DFT results

[HSE06] ordered Hf₀.₈Zr₀.₂C (space group I4/mmm): calculated E_gap = 0.00 eV